First-principles data

## KOsO4H2 (C2221)
r²SCAN results
energy of the lowest non-altermagnetic order relative to the lowest altermagnetic order: 0.1 meV per magnetic atom
average altermagnetic spin splitting: 0.089 eV
maximum altermagnetic splitting ΔE_max: 0.30 eV

## CoMnThSb2 (I4/mmm)
r²SCAN results
energy of the lowest non-altermagnetic order relative to the lowest altermagnetic order: 2.3 meV per magnetic atom
average altermagnetic spin splitting: 0.105 eV
maximum altermagnetic splitting ΔE_max: 0.72 eV
degree of spin polarisation of a current flowing in the best direction: 29 %

## TcReCl8 (P2)
r²SCAN+rVV10 results
energy of the lowest non-altermagnetic order relative to the lowest altermagnetic order: 1.9 meV per magnetic atom
average altermagnetic spin splitting: 0.011 eV
maximum altermagnetic splitting ΔE_max: 0.08 eV

## Co2CrF6 (P42/mnm)
PBE+U results
energy of the lowest non-altermagnetic order relative to the lowest altermagnetic order: 7.4 meV per magnetic atom
average altermagnetic spin splitting: 0.075 eV
maximum altermagnetic splitting ΔE_max: 0.19 eV